Computed values

compound  symmetry  system  method  calculated band gap [eV]
Ti7Ni6  R-3m  +1.5% biaxial strain in the (0001) plane  BEEF-vdW  0.00